crystal & symmetry & method & orbital magnetic moment of cobalt with spins along c [Bohr magnetons] & orbital magnetic moment of cobalt with spins along the a axis [Bohr magnetons] \\
\hline
CsCo2S2 & I4/mmm & r2SCAN + spin-orbit coupling & 0.076 & 0.090 \\